Formula	Case	Method	Result
second transition state in the aqueous cleavage of the Si-N bond of Si(OSiH3)(NH2)2-NHSiH3 (a cluster model of silicon oxynitride) by HF	3 further explicit waters, etchant at 1 mol/L, associative path; at this point: Si-O forms and 2 H transfers	ωB97M-V/SMD//B3LYP-D4	WBI of the Si–N bond to the leaving group 0.76; IAO charge on the central Si atom 1.86 e; net atomic charge of the leaving N from IAO population analysis -1.20 e; Wiberg bond index of the forming Si–O bond 0.05
first intermediate formed when HF2⁻ cleaves the Si-N bond of Si(NH2)2F-NHSiH3 (a silicon nitride model cluster) in water	3 further explicit waters, etchant at 1 mol/L, associative path; at this point: adduct	ωB97M-V/SMD//B3LYP-D4	WBI of the Si–N bond to the leaving group 0.78; IAO charge on the central Si atom 1.86 e; net atomic charge of the leaving N from IAO population analysis -1.18 e
the fourth transition state in the aqueous cleavage of the Si-N bond of Si(NH2)2(OH)-NHSiH3 (a cluster model of silicon nitride) by acid hydrolysis with H3O⁺	3 further explicit waters, etchant at 1 mol/L, associative path; at this point: 2 H transfers	ωB97M-V/SMD//B3LYP-D4	WBI of the Si–N bond to the leaving group 0.55; IAO charge on the central Si atom 1.75 e; net atomic charge of the leaving N from IAO population analysis -1.05 e
first intermediate formed when OH⁻ cleaves the Si-N bond of Si(OH)3-NHSi(OH)3 (a silicon nitride model cluster) in water	3 further explicit waters, etchant at 1 mol/L, associative path; at this point: adduct	ωB97M-V/SMD//B3LYP-D4	WBI of the Si–N bond to the leaving group 0.71; IAO charge on the central Si atom 1.82 e; net atomic charge of the leaving N from IAO population analysis -1.21 e
second transition state in the aqueous cleavage of the Si-N bond of Si(OSiH3)3-NHSiH3 (a cluster model of silicon oxynitride) by water (helped by H3PO4)	3 further explicit waters, etchant at 1 mol/L, associative path; at this point: H transfer	ωB97M-V/SMD//B3LYP-D4	WBI of the Si–N bond to the leaving group 0.40; IAO charge on the central Si atom 1.85 e; net atomic charge of the leaving N from IAO population analysis -0.93 e
the second transition state in the aqueous cleavage of the Si-N bond of Si(OH)3-NHSiH3 (a cluster model of silicon nitride) by acetic acid	3 further explicit waters, etchant at 1 mol/L, associative path; at this point: Si-N breaks	ωB97M-V/SMD//B3LYP-D4	WBI of the Si–N bond to the leaving group 0.19; IAO charge on the central Si atom 1.88 e; net atomic charge of the leaving N from IAO population analysis -0.97 e
first intermediate in the aqueous cleavage of the Si-N bond of Si(NH2)2(OH)-NHSiH3 (a cluster model of silicon nitride) by HF with H3O⁺	3 further explicit waters, etchant at 1 mol/L, its parts already together, associative path; at this point: adduct	ωB97M-V/SMD//B3LYP-D4	WBI of the Si–N bond to the leaving group 0.78; IAO charge on the central Si atom 1.80 e; net atomic charge of the leaving N from IAO population analysis -1.18 e; Si–F Wiberg index for the newly created bond 0.44
the second intermediate in the aqueous cleavage of the Si-N bond of SiH3-NHSiH3 (a cluster model of hydrogen-rich nitride or polysilazane) by F⁻	3 further explicit waters, etchant at 1 mol/L, associative path; at this point: adduct	ωB97M-V/SMD//B3LYP-D4	WBI of the Si–N bond to the leaving group 0.39; IAO charge on the central Si atom 1.03 e; net atomic charge of the leaving N from IAO population analysis -0.97 e; Si–F Wiberg index for the newly created bond 0.45
the first transition state in the aqueous cleavage of the Si-N bond of Si(OH)3-NH2 (a cluster model of silicon nitride) by water (helped by NH3)	3 further explicit waters, etchant at 1 mol/L, associative path; at this point: Si-O forms and H transfer	ωB97M-V/SMD//B3LYP-D4	WBI of the Si–N bond to the leaving group 0.47; IAO charge on the central Si atom 1.84 e; net atomic charge of the leaving N from IAO population analysis -0.77 e; Wiberg bond index of the forming Si–O bond 0.22
third intermediate in the aqueous cleavage of the Si-N bond of SiF3-NHSiH3 (a cluster model of silicon nitride) by water (helped by F⁻)	3 further explicit waters, etchant at 1 mol/L, associative path; at this point: adduct	ωB97M-V/SMD//B3LYP-D4	WBI of the Si–N bond to the leaving group 0.41; IAO charge on the central Si atom 1.96 e; net atomic charge of the leaving N from IAO population analysis -0.94 e; Si–O Wiberg index for the newly created bond 0.57
the third intermediate in the aqueous cleavage of the Si-N bond of Si(NH2)3-N(SiH3)2 (a cluster model of silicon nitride) by water (helped by HF)	3 further explicit waters, etchant at 1 mol/L, associative path; at this point: adduct	ωB97M-V/SMD//B3LYP-D4	WBI of the Si–N bond to the leaving group 0.65; IAO charge on the central Si atom 1.73 e; net atomic charge of the leaving N from IAO population analysis -1.35 e; Si–O Wiberg index for the newly created bond 0.76
transition state 2 of the aqueous Si(NH2)3-NHSiH3 + HF reaction (Si-N cleavage, silicon nitride cluster model)	3 further explicit waters, etchant at 1 mol/L, associative path; at this point: H transfer	ωB97M-V/SMD//B3LYP-D4	WBI of the Si–N bond to the leaving group 0.54; IAO charge on the central Si atom 1.77 e; net atomic charge of the leaving N from IAO population analysis -1.02 e
second transition state in the aqueous cleavage of the Si-N bond of Si(OSiH3)2(OH)-NHSiH3 (a cluster model of silicon oxynitride) by HF2⁻	3 further explicit waters, etchant at 1 mol/L, associative path; at this point: Si-N breaks	ωB97M-V/SMD//B3LYP-D4	WBI of the Si–N bond to the leaving group 0.17; IAO charge on the central Si atom 1.94 e; net atomic charge of the leaving N from IAO population analysis -0.98 e
first intermediate in the aqueous cleavage of the Si-N bond of SiH(NH2)2-NHSiH3 (a cluster model of hydrogen-rich nitride or polysilazane) by water	3 further explicit waters, in pure water, associative path; at this point: adduct	ωB97M-V/SMD//B3LYP-D4	WBI of the Si–N bond to the leaving group 0.75; IAO charge on the central Si atom 1.51 e; net atomic charge of the leaving N from IAO population analysis -1.18 e; Si–O Wiberg index for the newly created bond 0.56
the first transition state in the aqueous cleavage of the Si-N bond of Si(OSiH3)(NH2)2-NHSiH3 (a cluster model of silicon oxynitride) by water	3 further explicit waters, in pure water, associative path; at this point: Si-O forms	ωB97M-V/SMD//B3LYP-D4	WBI of the Si–N bond to the leaving group 0.80; IAO charge on the central Si atom 1.82 e; net atomic charge of the leaving N from IAO population analysis -1.20 e; Wiberg bond index of the forming Si–O bond 0.07
the fourth transition state in the aqueous cleavage of the Si-N bond of Si(NH2)2(OH)-N(SiH3)2 (a cluster model of silicon nitride) by HF2⁻	3 further explicit waters, etchant at 1 mol/L, associative path; at this point: Si-N breaks	ωB97M-V/SMD//B3LYP-D4	WBI of the Si–N bond to the leaving group 0.21; IAO charge on the central Si atom 1.81 e; net atomic charge of the leaving N from IAO population analysis -1.15 e